DFT results

tetragonal BaO2 by DFT-HSE06 → computed least direct gap 3.82 eV, computed band gap with spin-orbit coupling 3.81 eV
rhombohedral Cs2K2CdAs2 (No. 166) by r2SCAN+rVV10 → mean Bader basin volume (Cs) 43.2 Å³, mean Bader basin volume (K) 27.1 Å³, mean Bader basin volume (Cd) 42.8 Å³, mean Bader basin volume (As) 51.9 Å³
trigonal ZnGeSe2 (No. 156) by r2SCAN+rVV10 → volume 23.1 Å³ per atom
tetragonal LaSc5Al4 (No. 123) by DFT-r2SCAN → mean Bader charge (La) -0.16 e, mean Bader charge (Sc) 1.16 e, mean Bader charge (Al) -1.41 e
RbLiSbCl6 (P312) by r2SCAN+rVV10 shifted to the HSE06 gap → refractive index at 589 nm (across c) 1.91, refractive index at 589 nm (along c) 1.83
monoclinic YMg11Pt (No. 12) by DFT-r2SCAN → mean Bader basin volume (Y) 22.1 Å³, mean Bader basin volume (Mg) 13.6 Å³, mean Bader basin volume (Pt) 74.0 Å³
rhombohedral Cs4Th3PuS8 (No. 166) by r2SCAN+rVV10 → mean Bader charge (Cs) 0.73 e, mean Bader charge (Th) 2.19 e, mean Bader charge (Pu) 1.60 e, mean Bader charge (S) -1.39 e
triclinic FeTe6O13 (No. 2) by r2SCAN+U → shear modulus 25.8 GPa, Young's modulus 65.2 GPa, Poisson ratio 0.26, density 5.88 g/cm³, hydrostatic bulk modulus 46.2 GPa, universal anisotropy index 2.0
monoclinic Tl3YSn2Se6 (No. 12) by r2SCAN+rVV10 → interband ε2 (3 eV) 10, interband ε2 (5 eV) 9.6
tetragonal RbPaO2S (No. 99) by r2SCAN shifted to the HSE06 gap + spin-orbit coupling → refractive index at 589 nm (across c) 2.11, refractive index at 589 nm (along c) 2.46
orthorhombic NiRh3Ga4 (No. 69) by DFT-r2SCAN → field gradient Vzz (Ni) -1.37 ×10²¹ V/m², field gradient's asymmetry (Ni) 0.96, quadrupole coupling size (Ni) 5.36 MHz, highest NQR line (Ni) 3.07 MHz, field gradient Vzz (Ga) -2.03 ×10²¹ V/m², field gradient's asymmetry (Ga) 0.04
orthorhombic Li2VO2(PO4) (No. 33) by DFT-HSE06 → computed band gap 4.88 eV
tetragonal AgAu2Al2 (No. 127) by DFT-r2SCAN → plasma frequency 6.40 eV, rms Fermi velocity 9.86 ×10⁵ m/s, resistivity times mean free path 12.7 ×10⁻¹⁶ Ω m², lowest plasma frequency 5.95 eV, highest plasma frequency 7.23 eV, resistivity times mean free path along best axis 10.2 ×10⁻¹⁶ Ω m²
Cs3Pu3SbSe8 (R-3m) by r2SCAN+rVV10 → states at the Fermi level 0.65 per eV per atom
trigonal CaPaUS6 (No. 163) by r2SCAN+rVV10 → quadrupole coupling size (S) 1.10 MHz, highest NQR line (S) 0.598 MHz
triclinic Mg2FeWO6 (No. 1) by DFT-HSE06 → sizes of the largest moments within atomic spheres (Fe) 3.37 μB
tetragonal SmNi2Ge2 (No. 139) by DFT-r2SCAN → bulk modulus 126 GPa
hexagonal V3SiS6 (No. 193) by DFT-r2SCAN → hole mass (in the ab plane) 1.6 m_e, hole mass (along c) 26 m_e
orthorhombic ScAlPo3 (No. 40) by r2SCAN+rVV10 → states at Fermi level with spin-orbit coupling 0.07 per eV per atom
orthorhombic CuInHfTe2S (No. 63) by DFT-r2SCAN → electron effective mass 0.27 electron masses
NbPt9In2 (P4/mmm) by DFT-r2SCAN → absorption of a small sphere in water (400 to 700 nm) 9.5 μm²/μm³, absorption of a small sphere in water (700 to 1350 nm) 2.6 μm²/μm³
rhombohedral Sc3N2 (No. 166) by DFT-r2SCAN → electrons outside the atoms per formula unit 0.23
SrGa12O19 (P63/mmc) by DFT-r2SCAN → mean Bader charge (Sr) 1.66 e, mean Bader charge (Ga) 1.99 e, mean Bader charge (O) -1.34 e
tetragonal In2Ga9Sn (No. 123) by DFT-r2SCAN → formation energy 0.16 eV per atom